With r2SCAN meta-GGA, we obtain for Cl substituting for Cu at the coincidence interface of Al-terminated θ-CuAl2(001) with N-terminated WC-type TaN(0001) (most stable site, one solute atom per 1.08 nm², matched at 3:15 surface cells, rotated by 15°, TaN strained by 0.1% and -3.7%) (remark: an idealized interface, with no sites tried inside the TaN) a minimum Cl-Cu distance from the solute of 2.44 Å, a minimum Cl-Al distance from the solute of 2.59 Å, a minimum Cl-N distance from the solute of 3.00 Å and a Voronoi cell volume of the Cl solute of 18.7 Å3.